{"compound": "BaZn2Si2O7", "space_group": "Cmcm", "method": "DFT (PBEsol)", "theoretical direct band gap [eV]": 3.535}
{"compound": "CuInSnTe4", "space_group": "I-4", "method": "r2SCAN meta-GGA", "theoretical direct band gap [eV]": 0.594}
{"compound": "trigonal CdAl₂GeO₆", "space_group": "P-3m1, No. 164", "method": "HSE06+D3(BJ)", "theoretical direct band gap [eV]": 0.405}
{"compound": "orthorhombic InGa₂Sc₃N₆", "space_group": "Amm2, No. 38", "method": "r2SCAN meta-GGA", "theoretical direct band gap [eV]": 0.719}